Crystal & Space group & Case & Functional & Remark & Result & measured \\
\hline
Nb₂Te₅ & C2/m, No. 12 & - & r2SCAN+rVV10 & - & calculated density 6.93 g/cm³; energy above the convex hull of competing phases 14 meV/atom; atomization energy per atom 4.20 eV per atom; total DOS at the Fermi energy 0.10 per eV per atom & - \\
TiSn₂As₄ & P3m1, No. 156 & - & r2SCAN+rVV10 & - & calculated density 6.36 g/cm³; energy above the convex hull of competing phases 70 meV/atom; atomization energy per atom 3.74 eV per atom; total DOS at the Fermi energy 0.35 per eV per atom & - \\
Fe₂TiO₅ & Pm, No. 6 & - & r2SCAN+U, by a search for non-collinear orders & - & net magnetic moment (non-collinear calculation) 0.00 μB per formula unit & - \\
MgAl₁₀O₁₆ & R3m, No. 160 & - & r2SCAN & - & modulus of elasticity in shear 113 GPa; modulus of elasticity in tension 287 GPa & - \\
Cu₄OI₂ & Cm, No. 8 & - & r2SCAN+rVV10 & - & atomic volume 21 A^3/atom & - \\
LuScCl₄ & P3̄m1, No. 164 & - & r2SCAN+rVV10 & the magnetic order is undecided & net magnetic moment μ 0.0 μB/atom & - \\
TiCrGe & P6̄2m, No. 189 & (202̄1) surface plane & PBEsol & - & E_vac − EF 4.3 eV & - \\
Cu₂Pd₃Se₄ & P2₁/c, No. 14 & - & r2SCAN & - & calculated density 7.91 g/cm³; atomization energy per atom 3.64 eV per atom; total DOS at the Fermi energy 0.149 per eV per atom & density = 8.02 g/cm³ (jagueite, natural, slightly Ag-bearing, X-ray density) \\
YRhSb & Pnma, No. 62 & - & r2SCAN & - & calculated density 8.19 g/cm³; energy above the convex hull of competing phases -58 meV/atom; atomization energy per atom 5.15 eV per atom; total DOS at the Fermi energy 0.45 per eV per atom & - \\
Cu₃ScO₃ & C222₁, No. 20 & - & r2SCAN & - & calculated density 5.48 g/cm³; energy above the convex hull of competing phases 64 meV/atom; atomization energy per atom 5.11 eV per atom & - \\
Fe3Si4O12 & P-1 & - & r2SCAN+U+rVV10 & - & ferromagnetic stabilization energy relative to the lowest competing magnetic order -40.7 meV per magnetic atom & - \\
CuMgO2 & I41/amd & - & r2SCAN & - & net magnetic moment μ 0.0 μB/atom & - \\